Simulation summary

Crystal; Case; Theory; Remark; Result
thermal ALD of RuAl on Al-terminated RuAl(100) from Ru(EtCp)2, then Al(CH3)2Cl, then H2; doses: 10 Pa for 2 s then 100 Pa for 10 s then 100 Pa for 10 s, with 5 s purges; a mean-field microkinetic model on rev-vdW-DF2 (worse than guessing on published processes); "this model missed its lab check; depends on steps whose barriers are unknown; the model has no sink for the precursor's carbon, so any that stays limits growth; no growth of RuAl, with solid C favoured; that may be false, as this functional puts deposition too far uphill"; "net growth per cycle (GPC) of Al at 100 °C 0.00 atoms/nm²; net growth per cycle (GPC) of Ru at 100 °C 0.00 atoms/nm²; net growth per cycle (GPC) of Al at 400 °C 0.00 atoms/nm²; net growth per cycle (GPC) of Ru at 400 °C 0.00 atoms/nm²"
thermal ALD of CuAl2 on Al-terminated θ-CuAl2(001) from [CuI]3, then Al(CH3)2Cl, then H2; doses: 10 Pa for 2 s then 100 Pa for 10 s then 100 Pa for 10 s, with 5 s purges; a mean-field microkinetic model on r2SCAN+rVV10//rev-vdW-DF2 (worse than guessing on published processes); "this model missed its lab check; growth from the precursor alone may be false; saturation is unsure, as dense layers rebuild the surface; unlimited, CVD-like growth from an endless supply of gas, with solid C favoured; the co-reactant alone keeps depositing its own metal"; "net growth per cycle (GPC) of Al at 400 °C 110 atoms/nm²; net growth per cycle (GPC) of Cu at 400 °C 54 atoms/nm²"
thermal ALD of IrAl on Al/Ir-terminated IrAl(110) from Ir(acac)(CO)2, then Al(CH3)3, then H2; doses: 10 Pa for 2 s then 100 Pa for 10 s then 100 Pa for 10 s, with 5 s purges, acac: acetylacetonate; a mean-field microkinetic model on RPBE//rev-vdW-DF2 (worse than guessing on published processes); "this model missed its lab check; growth from the precursor alone may be false; the model has no sink for the precursor's carbon, so any that stays limits growth; self-limited growth, with solid C favoured"; "net growth per cycle (GPC) of Al at 400 °C 1.8 atoms/nm²; net growth per cycle (GPC) of Ir at 400 °C 2.3 atoms/nm²"
thermal-mode ALD of CoAl, step 1 CoH(PF₃)₄, step 2 Al(CH₃)₂Cl, step 3 H₂, on the CoAl(110) growth surface with both Al and Co in the terminating layer; doses: 10 Pa for 2 s then 100 Pa for 10 s then 100 Pa for 10 s, with 5 s purges; a mean-field microkinetic model on optB88-vdW//rev-vdW-DF2 (worse than guessing on published processes); "this model missed its lab check; growth from the precursor alone may be false; no growth of CoAl, with solid AlF3 favoured; that may be false, as this functional puts deposition too far uphill; not yet steady"; "net growth per cycle (GPC) of Al at 100 °C 0.00 atoms/nm²; net growth per cycle (GPC) of Co at 100 °C 0.00 atoms/nm²; net growth per cycle (GPC) of Al at 200 °C 0.012 atoms/nm²; net growth per cycle (GPC) of Co at 200 °C 0.012 atoms/nm²"